DFT results

According to r²SCAN+D3(BJ), trigonal ordered In0.25Ga0.75Te0.5S0.5 [No. 156] (at a pressure of 6 GPa) has a lowest zone-centre optic mode frequency (negative when imaginary) of 34.12 cm-1.

According to DFT (PBEsol), hexagonal Ni6Ge2Si [No. 189] has a lowest zone-centre optic mode frequency (negative when imaginary) of 117.5 cm-1, a phonon-induced electrical resistivity parallel to the basal plane at room temperature of 20.08 uOhm cm, a phonon-limited electrical resistivity ρc at room temperature of 13.60 uOhm cm, a λep of 0.239 and a mean free path le of conduction electrons at room temperature of 9.538 nm.

At the optB86b-vdW level, cubic TiIrPdCu [No. 216] shows a formation energy from the elements of -0.5 eV per atom.

At the hybrid DFT (HSE06) level, trigonal BaLaAu2Sn2 [No. 164] (+1% uniaxial strain parallel to [0001]) shows a theoretical electronic band gap of 0.0 eV.